Calculated properties

Al-B-Ca-O glass (cation ratio Al:B:Ca = 73:15:12) | r²SCAN (remark: a learned potential made the glass) | static dielectric constant: 8.373
amorphous Si29B28Al27Zr16 oxynitride with 19% N | r²SCAN (remark: a learned potential made the glass) | static dielectric constant: 7.778